Computed values

Si: the Si(001) surface with 1 Br, 1 Cl and 2 H added, structure d29f7f | r²SCAN | energy relative to the initial configuration: -1.72 eV
HfO2: polar orthorhombic HfO2 with 1 Al added, and 1 Hf and 2 O removed, in charge state +1, structure 626bc5 | PBEsol | energy relative to the initial configuration: -0.13 eV
Al2O3: α-Al2O3 with 1 Hf, 2 O and 1 H added, and 1 Al removed, in charge state +2, structure 05e02c | PBEsol | energy relative to the initial configuration: -1.05 eV
SiO2: α-quartz with 1 Al, 1 N and 1 H added, and 2 O and 1 Si removed, in charge state +2, structure d4346d | PBEsol | energy relative to the initial configuration: -0.47 eV
ZrO2: monoclinic ZrO2 with 1 N and 3 H added, and 2 O removed, in charge state +2, structure 54b840 | PBEsol | energy relative to the initial configuration: -3.85 eV
SiC: 4H-SiC with 3 C and 1 H added, and 1 Si removed, in charge state +1, structure e616f9 | PBEsol | energy relative to the initial configuration: -0.78 eV
MoS2: monolayer MoS2 with 1 Mo, 1 N and 2 O added, and 2 S removed, structure 2edee8 | r²SCAN | energy relative to the initial configuration: -0.88 eV
BN: monolayer hexagonal BN with 3 Si added, structure 661c2a | PBEsol | energy relative to the initial configuration: -6.67 eV